According to GFN1-xTB (tight binding), IrRh7 (space group Fm-3m) has a B_0 of 196 GPa.

At the evGW0@r2SCAN level, mercury chromite (space group I4_1/amd) (biaxially strained by -1% in the (100) plane) shows a calculated energy band gap of 1.9 eV.